Calculated properties

| Compound | System | Functional | Remark | Segregation energy from a substitutional site in bulk Al3Sc (negative if bound) [eV] |
|---|---|---|---|---|
| substitutional Ni on the Al site at the Σ5 (310)[001] symmetric tilt grain boundary in L1₂-ordered Al3Sc | Al substitutional site, 0.9 Å off the boundary plane, 1 solute/1.06 nm² | r2SCAN | not checked against measurements | -1.19 |